First-principles data

Within DFT (r2SCAN), ScZn3K2F12 in R-3m is found to have a colour CIELAB (L*) of 20, a colour CIELAB (a*) of -1, a colour CIELAB (b*) of 10 and a colour CIELAB (C*) of 10.

FeYSb2 in P4/nmm was studied in DFT (r2SCAN), where its colour CIELAB (L*) equals 74, its colour CIELAB (a*) equals 1, its colour CIELAB (b*) equals 5 and its colour CIELAB (C*) equals 5.

Al4Au4Ca3 in Immm was studied in DFT (r2SCAN), where its colour CIELAB (L*) equals 78, its colour CIELAB (a*) equals 3, its colour CIELAB (b*) equals 6 and its colour CIELAB (C*) equals 7.

Au2Rb6OF in R-3m was studied in r2SCAN+rVV10, where its colour CIELAB (L*) equals 30, its colour CIELAB (a*) equals 3, its colour CIELAB (b*) equals -9 and its colour CIELAB (C*) equals 9.

Within DFT (r2SCAN), C15 Laves phase Pt2Ba is found to have a colour CIELAB (L*) of 82, a colour CIELAB (a*) of -10, a colour CIELAB (b*) of 16 and a colour CIELAB (C*) of 19.

Zn2Ag3Cu3 in Amm2 was studied in DFT (r2SCAN), where its colour CIELAB (L*) equals 93, its colour CIELAB (a*) equals -1, its colour CIELAB (b*) equals 16 and its colour CIELAB (C*) equals 16.

Within DFT (r2SCAN), Au4Ag2Pd3 in C2/m is found to have a colour CIELAB (L*) of 80, a colour CIELAB (a*) of 1, a colour CIELAB (b*) of 5 and a colour CIELAB (C*) of 5.

Sr2RuAgN in P4/mmm was studied in DFT (r2SCAN), where its colour CIELAB (L*) equals 75, its colour CIELAB (a*) equals 1, its colour CIELAB (b*) equals -1 and its colour CIELAB (C*) equals 2.

Within DFT (r2SCAN), NiUC2 in P4/nmm is found to have a colour CIELAB (L*) of 76, a colour CIELAB (a*) of 4, a colour CIELAB (b*) of 2 and a colour CIELAB (C*) of 4.

Ag3Pt2Pd3 in Immm was studied in DFT (r2SCAN), where its colour CIELAB (L*) equals 84, its colour CIELAB (a*) equals 0.00, its colour CIELAB (b*) equals 5 and its colour CIELAB (C*) equals 5.

Within DFT (r2SCAN), GaMg3Ca2 in R-3m is found to have a colour CIELAB (L*) of 88, a colour CIELAB (a*) of -2, a colour CIELAB (b*) of 13 and a colour CIELAB (C*) of 13.

Zn3Ag2Sr in P6/mmm was studied in DFT (r2SCAN), where its colour CIELAB (L*) equals 88, its colour CIELAB (a*) equals -2, its colour CIELAB (b*) equals 8 and its colour CIELAB (C*) equals 8.